Simulation summary

| Crystal | Space group | Case | Theory | E_ads(C) from HSE06+D4 [eV] |
|---|---|---|---|---|
| Mg2MnNb2O8 | C2/c, monoclinic | (100) surface plane | the study of adsorption in HSE06+D4 (starting from r2SCAN's structures) | 7.00 |